Formula; Symmetry; Case; Method; Remark; Result
AlN(0001) with 0.75 ML F (relative to top-layer Al); -; ligand transfer F* + BCl3 → Cl* + BFCl2, which hands Cl to a top Al atom (originally bonded to 3 N and 3 F), 1.33 nm² cell; r2SCAN+rVV10; "not checked against measurements; the polar slab has an unscreened field"; "energy of the most stable bound state found, relative to the separated reactants -2.76 eV; reaction energy from the most strongly bound state found to the separated products 2.20 eV"
zincite (ZnO); -; Ir atom occupying a Zn lattice site (Ir_Zn), net spin 2 μB at charge +1 and 3 μB at charge 0; DD-r2SCAN; "a lower electronic state was found; one vibration describes it poorly; such values missed their lab check"; "HR factor, q = +1, starting at the q = 0 geometry 41; energy of the effective phonon mode at charge +1, 1D configuration coordinate for the +1/0 transition 35 meV; energy of the effective phonon mode at charge 0, 1D configuration coordinate for the +1/0 transition 33 meV; emission FWHM at 0 K for hole capture in charge state 0 0.32 eV"
rutile TiO2; P42/mnm; Co on Ti's site, charge 0, spin 1/2, about C1 symmetry, nucleus: Co with 6 O at 1.85 to 1.91 Å, part of the defect and with the most spin; DD-PBE0 on HSE06 geometries; a lower, rearranged state exists; N↑ − N↓ in the atom's Voronoi cell 0.880 electrons
amorphous In-Zn mixed oxide with a molar In-to-Zn ratio of 1:3; -; In atom (bonded to 5 O at 2.06 to 2.19 Å), defect-free, quenched sample 7; HSE06 on r2SCAN geometries; "such values missed their lab check, which had only other elements; a learned potential made the glass"; ¹¹⁵In quadrupole coupling C_Q (eQV_zz/h) 185 MHz
diamond(111) with H on all top C atoms, one apiece; -; "etch step (*C)2CH2 + H(g) → (*C)CH3 + *C• (H• breaking the C-C back bond; once the site has reacted with 1 H2), 0.88 nm² cell"; ωB97M-V//r2SCAN+rVV10; "r2SCAN+rVV10 missed its lab check on barriers; its electronic state is in doubt; semilocal DFT tends to lower or remove radicals' barriers"; Eb,rev 2.43 eV
exchange reaction NbHCl4(g) + SiH4(g) → NbH2Cl3(g) + SiH3Cl(g); -; -; ωB97M-V//ωB97X-D3(BJ); not checked against measurements; activation enthalpy ΔH‡ at 298 K for the singlet pathway from isolated reactants 79.2 kJ/mol
Si0.5Ge0.5(100)-2×1 with one H saturating the dangling bond of each dimer atom; -; "etch step (*Si)Ge(OH)3 + H2O(g) → *SiH + Ge(OH)4(g) (H2O breaking the last Ge-Si back bond; once the site has reacted with 2 H2O), at the Ge that starts bonded to O at 1.78, O at 1.79, O at 1.80 and Si at 2.39 Å, whose 2.39 Å bond breaks, 1.22 nm² cell"; HSE06-D3(BJ)//r2SCAN+rVV10 with a CCSD(T) cluster correction; "not checked against measurements; may include the relief of strain in an etched pit; one random arrangement of the alloy"; "relative energy of the separated products (separated reactants = 0) 0.00 eV; reaction energy before product desorption (relative to isolated reactants) -0.52 eV; energy required to desorb the volatile reaction product 0.51 eV"
non-crystalline Hf2Si2O5N2; -; reaction Hf-O + HBr → Hf-Br + H-O of one molecule with one Hf-O bond, at one 2.05 Å bond picked for a low transition state, with the attacked Hf bonded to 4 O and 1 N, and the leaving O to 1 Si and 1 Hf at an angle of 139° to the bond; r2SCAN+rVV10; "this method missed its lab check on reaction energies; a learned potential made the glass; other bonds change too; the search is unsure in glasses with a metal; the molecule splits at another bond first; the attacked bond doesn't fully break"; net reaction energy E_rxn (reference: molecule in vacuum and empty glass matrix, negative values favorable) -1.28 eV